Computed values

## AlAs6Ga5 (P3m1, no. 156), neutral point defect V_As (site 3 of 6), 48-atom cell
PBEsol results
remark: doubtful
net spin moment of the cell: 0.331 μB
largest spin moment on one atom: 0.028 μB

## BiC2GaTi4 (P-6m2, no. 187), neutral point defect Ga_C, 32-atom cell, from the pure elements
PBE results
remark: doubtful
formation energy: 3.96 eV

## Hf2N2S (P-3m1), C substituting for N, 25% C
HSE06 results
computed widest gap near the Fermi level: 0.466 eV
computed gap between filled and empty levels: 0.000 eV
net spin moment of the cell: 0.920 μB
largest spin moment on one atom: 0.414 μB

## CHf2N(010) surface (C2/m, no. 12), 6.5 Å film
PBE results
remark: doubtful
density of states within about 0.2 eV of the Fermi level: 0.565 states/eV per atom